BaLiPt (space group No. 129) by BLYP -> E_form -0.85 eV/atom
C10H2Br2O2S2 (space group No. 15) by rVV10 -> E_form -0.14 eV/atom
MgAu2SnS4 (space group No. 111) by LDA (remark: doubtful: it includes the strain energy of another functional's geometry) -> E_form -0.47 eV/atom
Pb4SSe3 (space group No. 65) by TM -> E_form -0.57 eV/atom